Computed values

GeZr3O8 (Pmmm, No. 47); DFT-r2SCAN; formation energy per atom -2.97 eV/atom